Task: estimate the PBEsol result for As2B3Sb (P3m1) (under uniaxial strain of -0.8% in the [0001] direction).
Answer: static dielectric constant κ 10.8

Task: estimate the r2SCAN result for ordered In0.625Ga0.125Al0.25As0.75Sb0.25 (Pm).
Answer: E_f -0.35 eV/atom

Q: What does PBEsol give for GeMg2O8Sn2 (C2/m)?
A: The calculated lowest direct bandgap is 1.788 eV.

Task: estimate the PBE result for C2Cr3Mn3Ta6 (Imm2).
Answer: volume 13.4 Å³ per atom

Q: What does r2SCAN give for HfIrSi4Ti2 (Pm) (+2.4% equibiaxial strain in (001), other strain components zero) (remark: doubtful)?
A: The E_strain is 19.76 meV/atom.

Q: What does PBEsol give for C2SiZr (P3m1) (lattice parameters set to TaSiC2 values)?
A: The average nearest-neighbor distance is 1.940 Å and the ⟨dNN⟩ (Zr site, 4-fold coordination) is 2.088 Å.

Task: estimate the PBEsol result for C4PbSi3 (Cm).
Answer: calculated lowest direct bandgap 1.549 eV

Q: What does r2SCAN give for Pb2RuNbO6 (P4/mmm)?
A: The total magnetic moment per atom is 0.11 μB per atom.

Task: estimate the HSE06 result for HgPbSSe (Pmm2).
Answer: calculated band gap 1.00 eV

Task: estimate the PBEsol result for FeMnNi6 (P4/mmm) (+3.6% equibiaxial strain in (110), other strain components zero).
Answer: DOS near EF (about ±0.2 eV) 0.756 states/eV per atom, spin polarisation of the electronic states near the Fermi level -42.72 %, maximum atom-resolved spin moment 3.362 μB, E_strain 40.13 meV/atom and average in-plane stress (tensile positive) 15.19 GPa

Q: What does GW (G₀W₀@PBE) give for W2SeTe3 (P3m1) (+1.2% uniaxial strain along [11-20])?
A: The calculated band gap is 1.02 eV.

Q: What does PBEsol give for Si2VMo2N5 (R3m) (+1.5% uniaxial strain along [0001], other dimensions held)?
A: The average nearest-neighbor distance is 1.984 Å, the shortest V–neighbor distance in the first coordination shell is 2.068 Å and the longest V bond length in the first coordination shell is 2.248 Å.